## tetragonal Sc5Se4 (I4/m), Br on the Se site, 1/12 substitution
rev-vdW-DF2 results
remark: doubtful: it includes the strain energy of another functional's geometry
ΔE_sub: 1.1 eV

## (100)-oriented tetragonal InRh2Pu2 surface (P4/mbm), film thickness 11.1 Å
GGA-PBEsol results
magnetic moment per atom: 2.0 μ_B/atom